Simulation summary

compound; space group; case; functional; remark; result
one Bi atom on a substrate-free GaS single layer with an isolated S vacancy in the uppermost S plane; -; binding site reached from above the sheet; r2SCAN+rVV10; -; "net atomic charge of Bi from Bader analysis 0.01 e; Hirshfeld magnetic moment of Bi 0.48 μ_B; total magnetization 1 μ_B; shortest Bi–Ga interatomic distance 2.69 Å"
one Bi atom on free-standing graphene with a trivacancy; -; where it lands; r2SCAN+rVV10; -; "net atomic charge of Bi from Bader analysis 1.10 e; shortest Bi–C interatomic distance 2.19 Å"
one Bi atom on free-standing monolayer 1H-MoTe2 with one Te vacancy in the upper face; -; where it lands from above; r2SCAN+rVV10; -; "net atomic charge of Bi from Bader analysis 0.03 e; Hirshfeld magnetic moment of Bi 0.08 μ_B; total magnetization 1 μ_B; shortest Bi–Mo interatomic distance 2.86 Å"
one Bi atom on a substrate-free 1T-PtS2 single layer with an isolated S vacancy in the upper atomic plane of S; -; adsorption minimum, atom coming from beneath the sheet; r2SCAN+rVV10; -; "net atomic charge of Bi from Bader analysis 0.95 e; Hirshfeld magnetic moment of Bi 0.47 μ_B; total magnetization 1 μ_B; shortest Bi–S interatomic distance 2.51 Å; shortest Bi–Pt interatomic distance 2.75 Å"
cubic Ir; Fm-3m; Ir-site Bi at the (111) ISF; r2SCAN meta-GGA; -; "Bader charge of Bi at the site nearest the fault plane 0.93 e; dNN(Bi), site closest to fault plane 2.792 Å; net atomic charge of Bi from Bader analysis, far from the fault 0.94 e; Bi nearest-neighbour distance far from the fault plane 2.78 Å; relaxation volume far from the fault 8.4 Å³"
Cu (copper); Fm-3m; cleavage fracture on a (111) plane decorated with Bi_Cu substitutional defects, 4.52 Bi atoms/nm² (1 per 4 primitive surface cells), charge-neutral supercell, cleaved between atomic layers 2.06 Å apart, Bi on the relaxed cleavage surface; r2SCAN meta-GGA; -; "q_Bader(Bi) 0.09 e; d_min(Bi-Cu) 2.743 Å; height h_Bi above the highest host surface atom 1.07 Å"
Bi adatom on freestanding h-BN (monolayer) with a Stone-Wales bond-rotation defect; -; adsorption minimum, atom coming from beneath the sheet; r2SCAN+rVV10; the atom heals the defect; "net atomic charge of Bi from Bader analysis 0.03 e; Hirshfeld magnetic moment of Bi 2.82 μ_B; total magnetization 3 μ_B; shortest Bi–N interatomic distance 3.53 Å; shortest Bi–B interatomic distance 3.80 Å"
Au (gold); Fm-3m; Bi_Au at the (111) CTB; r2SCAN (VASP); -; "Bader charge of Bi at the site nearest the fault plane 0.8 e; d_min(Bi–Au) at the site closest to the fault plane 2.993 Å; off-site shift Δr(Bi) at the site closest to the fault 0.00 Å; net atomic charge of Bi from Bader analysis, far from the fault 0.8 e; d_min(Bi–Au) far from the fault 2.986 Å; Bi off-site displacement (far from the fault plane) 0.00 Å"